Formula; System; Functional; Remark; Result
free-standing (011)-oriented film of polar orthorhombic HfO2 (Pmn21, 5 cation layers thick); indexed on a 3.4 × 5.1 × 3.8 Å cell, with 2 H2O taken up on each face per 43 Å² cell, faces named by its polarization as cut; one-shot HSE06 on r²SCAN+rVV10 orbitals and geometries; "not checked against measurements; the film left that phase as it relaxed, and what it became depends on the search; sensitive to the arrangement of H; the k-mesh can miss a band edge"; "ionisation energy of the positively polarised face 7.05 eV; IP on the negative side of the polarization 6.66 eV; χ (P⁺ surface) 1.18 eV; P− surface electron affinity 0.78 eV; calculated band gap Eg (counting any surface states) 5.88 eV"
free-standing ZrO2 slab (parent phase: polar orthorhombic Pca21, orientation: (011), cation layers: 8); polar axis: c, surface substitution: one O by 2 F, substitutions per face: 3, cell area: 38 Å²; one-shot HSE06 on r²SCAN+rVV10 orbitals and geometries; "not checked against measurements; the k-mesh can miss a band edge"; "ionisation energy of the positively polarised face 8.85 eV; IP on the negative side of the polarization 10.58 eV; χ (P⁺ surface) 3.67 eV; P− surface electron affinity 5.40 eV; calculated band gap Eg (counting any surface states) 5.18 eV"
a free-standing (-111) film of 5 cation layers cut from monoclinic (P21/c) Hf0.5Zr0.5O2; Hf and Zr in alternate planes, with 4 HF taken up on each face per 44 Å² cell; one-shot HSE06 on r²SCAN+rVV10 orbitals and geometries; "not checked against measurements; sensitive to the arrangement of H; the k-mesh can miss a band edge"; "ionization energy of the surface with the higher vacuum level 7.59 eV; E_vac − E_VBM at the surface with the lower E_vac 7.49 eV; EEA on the high-vacuum-level side of the film 1.99 eV; electron affinity of the surface with the lower vacuum level 1.89 eV; calculated band gap Eg (counting any surface states) 5.60 eV"